DFT results

Within PBE0-D3(BJ), the gas-phase reaction SiCl3(NHMe) → SiHCl3 + HN=CH2 (remark: not checked against measurements) is found to have a reaction enthalpy at 298 K of 193.4 kJ/mol and a reaction entropy at 298 K and 1 bar of 147 J/(mol K).

Ir_Hf in a-Hf₄₁Si₁₁N₄₈ (site-averaged) was studied in PBEsol on r2SCAN geometries (remark: not checked against measurements; a learned potential made the glass; some hops don't start from their lowest state; sites were chosen for an easy hop of the host's atom), where its barrier to hop into a neighbouring Hf vacancy equals 0.99 eV.

An F atom (bonded to C; one of 2 alike) of intact adsorbed CHF3 on amorphous HfO₂ with 6.7 OH groups/nm² (θ = 0.84 nm⁻²) was studied in HSE06 ΔSCF on r2SCAN+rVV10 geometries (remark: not checked against measurements; one small patch, and a learned potential made the glass), where its core-level F 1s binding-energy shift (relative to F bonded to C in gaseous CHF3) equals -1.18 eV.

S at the O position complexed with interstitial F in quartz (silicon(IV) oxide) (P3₂21) (charge -1, atom: F with 1 Si at 1.68 Å, part of the defect) was studied in r²SCAN, where its Bader charge of F (ground state) equals -0.88 e.